DFT results

r²SCAN run on PbSnSeTe (space group R3m), (11-20) surface, 4.4 Å film finished: IP = 4.77 eV